an unsupported (100) nanosheet comprising 6 cationic layers of antipolar Pbca-ZrO2 (ε∥ = -3% (biaxial), both faces clean, (hkl) in the 10.1 × 5.3 × 5.1 Å setting) was studied in r2SCAN+rVV10 (remark: not checked against measurements), where its mean bond length in cation layer 1 (counted from the surface, mean of both faces) equals 2.064 Å, its mean bond length in cation layer 2 (counted from the surface, mean of both faces) equals 2.100 Å and its mean bond length in cation layer 3 (counted from the surface, mean of both faces) equals 2.131 Å.
Within r2SCAN+rVV10, a free-standing (110) slab of polar orthorhombic (Pca21) Hf0.5Zr0.5O2 with 8 cation layers (polar axis along c, alternating Hf and Zr planes, 5 H2O adsorbed per 37 Å² surface cell on each side) (remark: not checked against measurements) is found to have a mean bond length in cation layer 1 (counted from the surface, mean of both faces) of 2.135 Å, a mean bond length in cation layer 2 (counted from the surface, mean of both faces) of 2.129 Å, a mean bond length in cation layer 3 (counted from the surface, mean of both faces) of 2.138 Å and a mean bond length in cation layer 4 (counted from the surface, mean of both faces) of 2.136 Å.